Computed values

At the VASP (PBEsol with hybrid band edges) level, GaSb doped to 10^19.35 cm⁻³ with zinc, grown at 425 °C in 10^−1 bar of hydrogen with the anion chemical potential a fraction 0.5 of the way from the anion-poor to the anion-rich limit, and subsequently annealed at 425 °C (remark: in holes, at the solubility limit) shows a log10 of the doping limit in cm⁻³ of 20.00.